Calculated properties

r2SCAN meta-GGA predicts that yttrium tungsten oxide (Y₆WO₁₂) [R3̄, no. 148] has a bulk modulus divided by modulus of rigidity of 2.13, a longitudinal sound velocity of 6.56 km/s, a transverse sound velocity of 3.53 km/s, a mean sound speed of 3.94 km/s, a Debye characteristic temperature of 493 K and an amorphous limit of the lattice thermal conductivity of 1.3 W/(m K).
r2SCAN+rVV10 gives barium yttrium copper selenide (BaYCuSe₃) [Cmcm, no. 63] a bulk modulus divided by modulus of rigidity of 1.84, a longitudinal sound velocity of 4.01 km/s, a transverse sound velocity of 2.25 km/s, a mean sound speed of 2.50 km/s, a Debye characteristic temperature of 253 K and an amorphous limit of the lattice thermal conductivity of 0.55 W/(m K).
r2SCAN meta-GGA gives thulium cobalt boride (TmCo₃B₂) [P6/mmm, no. 191] (remark: metallic, and in good metals electrons carry most of the heat) a bulk modulus divided by modulus of rigidity of 1.52, a longitudinal sound velocity of 6.51 km/s, a transverse sound velocity of 3.85 km/s, a mean sound speed of 4.27 km/s, a Debye characteristic temperature of 580 K and an amorphous limit of the lattice thermal conductivity of 1.6 W/(m K).
r2SCAN meta-GGA predicts that BaSr3Pt8 [R3m] (remark: metallic, and in good metals electrons carry most of the heat) has a bulk modulus divided by modulus of rigidity of 2.44, a longitudinal sound velocity of 3.82 km/s, a transverse sound velocity of 1.96 km/s, a mean sound speed of 2.20 km/s, a Debye characteristic temperature of 240 K and an amorphous limit of the lattice thermal conductivity of 0.58 W/(m K).
r2SCAN meta-GGA predicts that EuNiIn₂ intermetallic [Cmcm, no. 63] (remark: metallic, and in good metals electrons carry most of the heat) has a bulk modulus divided by modulus of rigidity of 1.99, a longitudinal sound velocity of 3.48 km/s, a transverse sound velocity of 1.91 km/s, a mean sound speed of 2.13 km/s, a Debye characteristic temperature of 226 K and an amorphous limit of the lattice thermal conductivity of 0.52 W/(m K).
r2SCAN meta-GGA gives CaFe2P2 [I4/mmm] (remark: metallic, and in good metals electrons carry most of the heat) a bulk modulus divided by modulus of rigidity of 1.53, a longitudinal sound velocity of 5.09 km/s, a transverse sound velocity of 3.01 km/s, a mean sound speed of 3.34 km/s, a Debye characteristic temperature of 394 K and an amorphous limit of the lattice thermal conductivity of 0.97 W/(m K).
r2SCAN+rVV10 predicts that potassium indium phosphide (K₃In₂P₃) [Cmcm, no. 63] has a bulk modulus divided by modulus of rigidity of 2.41, a longitudinal sound velocity of 3.67 km/s, a transverse sound velocity of 1.90 km/s, a mean sound speed of 2.13 km/s, a Debye characteristic temperature of 205 K and an amorphous limit of the lattice thermal conductivity of 0.44 W/(m K).
r2SCAN meta-GGA gives Y3Ni2Ga4 [C2/m] (remark: metallic, and in good metals electrons carry most of the heat) a bulk modulus divided by modulus of rigidity of 1.82, a longitudinal sound velocity of 4.87 km/s, a transverse sound velocity of 2.74 km/s, a mean sound speed of 3.05 km/s, a Debye characteristic temperature of 341 K and an amorphous limit of the lattice thermal conductivity of 0.81 W/(m K).
r2SCAN meta-GGA predicts that ScTiCu₄ZnGa [P4/mmm, no. 123] (remark: metallic, and in good metals electrons carry most of the heat) has a bulk modulus divided by modulus of rigidity of 2.52, a longitudinal sound velocity of 5.24 km/s, a transverse sound velocity of 2.67 km/s, a mean sound speed of 2.99 km/s, a Debye characteristic temperature of 371 K and an amorphous limit of the lattice thermal conductivity of 1.0 W/(m K).
r2SCAN meta-GGA gives Hf₂Pt₉Sn intermetallic [P4/mmm, no. 123] (remark: metallic, and in good metals electrons carry most of the heat) a bulk modulus divided by modulus of rigidity of 2.56, a longitudinal sound velocity of 4.34 km/s, a transverse sound velocity of 2.20 km/s, a mean sound speed of 2.47 km/s, a Debye characteristic temperature of 290 K and an amorphous limit of the lattice thermal conductivity of 0.76 W/(m K).
r2SCAN meta-GGA gives W₂RhPt intermetallic [P4/mmm, no. 123] (remark: metallic, and in good metals electrons carry most of the heat) a bulk modulus divided by modulus of rigidity of 1.89, a longitudinal sound velocity of 5.43 km/s, a transverse sound velocity of 3.03 km/s, a mean sound speed of 3.37 km/s, a Debye characteristic temperature of 407 K and an amorphous limit of the lattice thermal conductivity of 1.1 W/(m K).
r2SCAN+rVV10 gives potassium niobium chloride (KNb₂Cl₁₁) [P1̄, no. 2] a bulk modulus divided by modulus of rigidity of 2.50, a longitudinal sound velocity of 2.70 km/s, a transverse sound velocity of 1.38 km/s, a mean sound speed of 1.55 km/s, a Debye characteristic temperature of 155 K and an amorphous limit of the lattice thermal conductivity of 0.34 W/(m K).